h-BN, (V_B–V_N) defect complex, at the measured lattice, charge 0, atom: B with 3 N at 1.45 to 1.54 Å, 2.1 Å from the defect by r²SCAN ΔSCF (remark: such values missed their lab check, which had only other elements) -> core-level B 1s binding-energy shift (relative to the perfect crystal) 0.85 eV, initial-state part of the B 1s shift (relative to the perfect crystal) 1.16 eV, final-state (screening) part of the B 1s shift (relative to the perfect crystal) -0.31 eV